a free-standing (101) film of 12 cation layers cut from polar orthorhombic (Pca21) Hf0.5Zr0.5O2, polar axis c, Hf and Zr in alternate planes, bare by r²SCAN+rVV10 (remark: not checked against measurements; it may have no barrier to the lower form; only metastable) => vacuum level at the polarization's positive face minus that at its negative face -3.36 eV
unsupported 2-cation-layer (111) slab cleaved from ferroelectric o-ZrO₂ (Pca21), P ∥ c, 4 H₂O(ads) per face and 1 H⁺ transferred (+ face → − face) per 46 Å² cell by r²SCAN+rVV10 (remark: not checked against measurements; some molecules are loosely bound and turn easily; sensitive to the arrangement of H) => vacuum level at the polarization's positive face minus that at its negative face 0.65 eV, change in ionisation energy from the bare film (from the bulk band edge, mean of both faces) -1.38 eV
unsupported 6-cation-layer (011) slab cleaved from ferroelectric o-HfO₂ (Pca21), P ∥ c, 3 H₂O(ads) per face and 1 H⁺ transferred (+ face → − face) per 37 Å² cell by r²SCAN on r²SCAN+rVV10 geometries (remark: not checked against measurements; some molecules are loosely bound and turn easily; sensitive to the arrangement of H) => vacuum level at the polarization's positive face minus that at its negative face -0.21 eV